We ran r2SCAN+U on FrCrVF6 (space group Imma) and found that its magnetization M is 0.67 Bohr magnetons per atom. We ran r2SCAN+U+rVV10 on rhombohedral Cl6MoNaTl2 (space group R-3m) and found that its magnetization M is 0.00 Bohr magnetons per atom. When Tl2NiHfO6 (space group R3) is calculated with r2SCAN+U, the magnetization M is 0.00 Bohr magnetons per atom. We ran r2SCAN+U on tetragonal Ba2NiO4 (space group I4/mmm) and found that its magnetization M is 0.00 Bohr magnetons per atom. When eta-carbide CCo6W6 is calculated with DFT (r2SCAN), the magnetization M is 0.74 Bohr magnetons per atom. When tetragonal Ge6La2Mn6Sr (space group I4/mmm) is calculated with DFT (r2SCAN), the magnetization M is 0.00 Bohr magnetons per atom. When Cr2MnAl (space group Immm) is calculated with DFT (r2SCAN), the magnetization M is 0.00 Bohr magnetons per atom. When Sr2MnHfO6 (space group Fm-3m) is calculated with r2SCAN+U, the magnetization M is 0.00 Bohr magnetons per atom. We ran DFT (r2SCAN) on tetragonal CoCr2Ni9 (space group P4/mmm) and found that its magnetization M is 1.05 Bohr magnetons per atom. When monoclinic Cu3Fe2O18Se6 (space group P21/c) is calculated with r2SCAN+U, the magnetization M is 0.00 Bohr magnetons per atom. When monoclinic BaIn2Sr8 (space group C2/m) is calculated with DFT (r2SCAN), the magnetization M is 0.06 Bohr magnetons per atom. We ran DFT (r2SCAN) on trigonal AgAmP2Zn (space group P3m1) and found that its magnetization M is 1.21 Bohr magnetons per atom. When trigonal Ag2Cs3F9Na (space group P-3m1) is calculated with DFT (r2SCAN), the magnetization M is 0.00 Bohr magnetons per atom. When orthorhombic Pd3Pt2V (space group Cmmm) is calculated with DFT (r2SCAN), the magnetization M is 0.23 Bohr magnetons per atom. We ran r2SCAN+U on monoclinic Cl8NaPu2Tl (space group P2/m) and found that its magnetization M is 0.00 Bohr magnetons per atom. We ran r2SCAN+U on trigonal F6NaPuRb (space group P-31c) and found that its magnetization M is 0.44 Bohr magnetons per atom. When AgCu2MnS4 (space group I-42m) is calculated with DFT (r2SCAN), the magnetization M is 0.25 Bohr magnetons per atom. When Hf2Ni5Ir (space group Pbam) is calculated with DFT (r2SCAN), the magnetization M is 0.02 Bohr magnetons per atom. When triclinic C12H18MnO14S2 (space group P-1) is calculated with r2SCAN+U+rVV10, the magnetization M is 0.11 Bohr magnetons per atom. When monoclinic Fe3Ni6Zn (space group P21/m) is calculated with DFT (r2SCAN), the magnetization M is 1.24 Bohr magnetons per atom. We ran DFT (r2SCAN) on monoclinic CeLi2ScSe4 (space group P2/m) and found that its magnetization M is 0.12 Bohr magnetons per atom. When rhombohedral ordered Sr3.5Ca0.5IrO6 (space group R32) is calculated with DFT (r2SCAN), the magnetization M is 0.09 Bohr magnetons per atom. We ran DFT (r2SCAN) on V4Mn2Al3C3 (space group C2/c) and found that its magnetization M is 0.42 Bohr magnetons per atom. When tetragonal Cl6In4V (space group P4/mnc) is calculated with r2SCAN+U+rVV10, the magnetization M is 0.00 Bohr magnetons per atom.